First-principles data

Ge3Sn (space group P-4m2) by PBEsol => density ρ 5.44 g/cm3, ΔE vs. competing phases 49 meV per atom, N(EF) 0.06 per eV per atom
TeTi7 (space group Fm-3m) by r²SCAN => formation energy from the elements -0.13 eV atom⁻¹
GeO6Ti2 (space group P321), nonmagnetic calculation by r²SCAN => volume 10.0 A^3/atom
Ba2O6SrTe (space group C2/m) by HSE06 => computed band gap Eg 5.27 eV
Be35Sn(CN2)36 (space group I-42m) by HSE06 => computed Eg (with SOC) 3.70 eV
ZrW2O8 (space group P213), interstitial Na by r²SCAN, against HSE06's band edges => EC − ED 1.04 eV, ionisation energy of the defect's deepest level with respect to the closer band edge 1.04 eV
Co2Si-type GeSr2(010) surface, atoms: as cut by DD-RSH-CAM, as a correction to r²SCAN => ionization energy (IE) calculated with the DD-RSH-CAM hybrid functional 3.51 eV, E_vac − E_CBM (DD-RSH-CAM) 2.76 eV
H4Na2Ni (space group I4/mmm) by PBEsol => formation energy from the elements -0.22 eV atom⁻¹
AsBiMg2O6(221) surface (space group Cmcm) by r²SCAN => surface energy per unit area 0.84 J/m²
BiSe4Y6 (space group Cmcm) by r²SCAN+rVV10 => computed band gap Eg 0.00 eV
CuIn3Se5 (space group Fdd2), anion: Se by r²SCAN => hydrolysis energy (forming H2Se) 0.19 eV per H₂O
CSi2ThW2(103) surface (space group P4/mmm) by r²SCAN+rVV10 => work function Φ 3.87 eV
As5Cs3O9 (space group P31m) by HSE06 => computed direct band gap 4.50 eV, computed Eg (with SOC) 4.42 eV
ScTe (space group Fm-3m), (100) surface by r²SCAN+rVV10 => surface energy per unit area 0.43 J/m²
Ba2O5Sc2 (space group Ima2) by r²SCAN => density ρ 5.03 g/cm3, ΔE vs. competing phases 33 meV per atom, energy of cohesion 6.33 eV atom⁻¹
PbTi3 (space group P6_3/mmc) by r²SCAN => largest local moment 1.07 μB, magnetisation μ0M 0.00 T, absolute spin polarisation at the Fermi level 0.00 %, ferromagnetic stabilization energy relative to the lowest competing magnetic order -40 meV per magnetic atom
SSc4Se3 (space group Cmmm) by r²SCAN+rVV10 => net magnetic moment μ 0.00 μB per atom
Ba2GaInO5 (space group Imma) by r²SCAN+rVV10 => formation energy from the elements -2.53 eV atom⁻¹
Cu2MgSiTeSe3 (space group Pmn21) by r²SCAN+rVV10 => density ρ 4.91 g/cm3, ΔE vs. competing phases 61 meV per atom, energy of cohesion 3.71 eV atom⁻¹
Cu3La3Ni2 (space group Cmcm), F interstitial (F_i) by r²SCAN => Eb of one added F atom 5.18 eV, volume occupied by a single inserted F atom 4.1 Å3, ΔM_tot of the cell on adding one F atom 0.00 μB
CdAu4Ge2S7 (space group Cc) by HSE06 => computed band gap Eg 2.13 eV
Mn2Sb2Yb (space group P-3m1) by r²SCAN => formation energy from the elements -0.63 eV atom⁻¹
CdSb4Se7 (space group C2/m) by r²SCAN+rVV10 => bulk elastic modulus 34 GPa
MgTe4Zn3 (space group I-42m) by r²SCAN => ε_elec from r2SCAN 6.99
BiSc2Te(110) surface (space group Pbcm) by PBEsol => surface energy per unit area 0.86 J/m²
Sr2MnAs2 (space group Cmc21) by r²SCAN+rVV10 => elastic shear modulus 28 GPa, Young's modulus E 70 GPa
AgHg2InS4 (space group Cm) by the study of doping limits (r²SCAN+rVV10, against HSE06's band edges) => n-type doping limit below the CBM -0.12 eV, p-type doping limit relative to the valence band maximum 0.51 eV, larger of the n-type and p-type doping limits 0.51 eV
Ga15O32Sn8Ta(12-1) surface (space group P1) by r²SCAN => surface energy per unit area 0.57 J/m²
Ga11O15N (space group P1), (01-1) surface by r²SCAN => surface energy per unit area 1.05 J/m²
Ca3F2O12Ta4 (space group R-3m) by HSE06 => computed band gap Eg 5.09 eV
HfGeS3 (space group Pnma) by HSE06+D3 => net magnetic moment μ 0.00 μB per atom
Al2O6Sr3 (space group I4/mmm), gap: HSE06, wavelength: 589, thickness: 500 by r²SCAN with independent particles and HSE06's gap => spread of the absorption onset energy E_onset between polarisations 0.69 eV, absorption coefficient at 589 nm 0.00 per μm, theoretical maximum solar cell efficiency for a film 500 nm thick 0.0 %, ε∞ (IPA) 3.24, νd 47.2